Computed values

r2SCAN run on tetragonal Al3GePt4Y2 (P-4m2) finished: lattice constant a = 4.160 Å, lattice constant c = 10.49 Å
PBEsol run on tetragonal Al5Ir4Ta (P4/mmm) finished: elastic constant C33 = 303.9 GPa, elastic constant C44 = 141.7 GPa, Poisson's ratio (Hill average) = 0.271, longitudinal speed of sound in a polycrystal = 5.444 km/s, transverse speed of sound in a polycrystal = 3.051 km/s, elastic Debye temperature = 420.1 K
PBEsol run on monoclinic AuBi4Pd (P2_1/c), (001) face, 10.2 Å film finished: work function = 3.92 eV
r2SCANh run on cubic BN (F-43m), Cr atom occupying a B lattice site (Cr_B), 1 in 27 finished: calculated widest gap near the Fermi level = 2.493 eV, calculated gap between filled and empty levels = 0.000 eV, net spin moment of the cell = 3 μB, largest spin moment on one atom = 2.740 μB [lab value: undoped BN (zincblende, F-43m): band gap = 6.4 eV (300 K)]
r2SCAN run on Ni2CuAl4 (I4/mmm) finished: calculated band gap = 0.00 eV
HSE06 run on tetragonal ordered ZrAuAl0.5Ga0.5 (P-4m2) finished: volume = 20.5 Å³ per atom
PBEsol run on trigonal ordered BeCd0.25Zn0.75Te2 (P3m1), neutral Te vacancy (V_Te) (site 6 of 8), 48-atom cell, from the pure elements finished: defect formation energy = 1.13 eV
r2SCAN run on Sc4SbTe3 (Cmmm), Sn substituting for Sb, 1 in 4 finished: substitution energy = 0.66 eV